Computed values

A (10-10)-oriented surface of AgTiS₂ [#194] was studied in r²SCAN, where its surface energy σ equals 0.43 J m⁻².